DFT results

Q: What does DFT (PBEsol) give for NaIn2ClBr2 (No. 139)?
A: The ε∞ (isotropic average) is 5.659 and the isotropically averaged refractive index n(λ → ∞) is 2.379.

Q: What does r2SCAN meta-GGA give for BaSr3Zn4O8 (No. 6)?
A: The ε∞ (isotropic average) is 3.943 and the isotropically averaged refractive index n(λ → ∞) is 1.986.

Task: estimate the r2SCAN+D4 result for BaAlGaB2O7 (No. 146).
Answer: ε∞ (isotropic average) 2.483, isotropically averaged refractive index n(λ → ∞) 1.576 and signed birefringence (nε − nω) -0.066

Q: What does DFT (PBEsol) give for LiAuC2 (P-6m2)?
A: The ε∞ (isotropic average) is 6.136 and the isotropically averaged refractive index n(λ → ∞) is 2.477.

Q: What does DFT (PBEsol) give for tetragonal hafnium dioxide (under biaxial strain of +1.2% in the (100) plane)?
A: The ε∞ (isotropic average) is 5.153 and the isotropically averaged refractive index n(λ → ∞) is 2.270.
Measurements on unstrained HfO2 (phase not stated) find an electronic permittivity of 4 (from refractive index squared) and a refractive index of 2.122 (at 589 nm).

Q: What does r2SCAN meta-GGA give for YLu5WO12 (P1)?
A: The ε∞ (isotropic average) is 4.358 and the isotropically averaged refractive index n(λ → ∞) is 2.087.

Q: What does AK13 give for defect zinc-blende Si3P4?
A: The ε∞ (isotropic average) is 9.462, the isotropically averaged refractive index n(λ → ∞) is 3.076 and the signed birefringence (nε − nω) is 0.000.

Q: What does HLE16 give for SrNiTeO6 (No. 149) (remark: doubtful)?
A: The ε∞ (isotropic average) is 5.359 and the isotropically averaged refractive index n(λ → ∞) is 2.315.